| crystal | space group | functional | average energy of a set of vacancies [eV] |
|---|---|---|---|
| Ti2NiSi2 | C2/m | DFT (r2SCAN) | 1.84 |
| NiGaAl | F-43m | DFT-PBEsol | 1.76 |
| Li2MgIn | Fm-3m | DFT (r2SCAN) | 0.68 |
| Fe2Co2Al7 | C2/m | DFT (r2SCAN) | 1.04 |
| Ca5Rh | Pnma | r2SCAN+rVV10 | 1.01 |
| NaNi2Al | P63/mmc | DFT (r2SCAN) | 1.37 |
| Mn2Fe5Al | I4/mmm | DFT (r2SCAN) | 1.69 |
| Ni3Cu2Al | P4mm | DFT (r2SCAN) | 1.47 |